Computed values

We ran r2SCAN+DMFT at 600 K with a fixed double counting, paramagnetic, with an assumed rate for phonons on Fe5Zn4 in I4/mmm and found that its ρ(T = 600 K) calculated within DMFT is 129 μΩ·cm and its DMFT thermopower in the paramagnetic state at 600 K is -5 μV K⁻¹.
We ran r2SCAN+DMFT at 600 K with a fixed double counting, paramagnetic, with an assumed rate for phonons on MnAl2Si in P63/mmc (remark: with mostly assumed scattering) and found that its ρ(T = 600 K) calculated within DMFT is 53 μΩ·cm and its thermoelectric power calculated within DMFT at 600 K is -19.6 μV K⁻¹.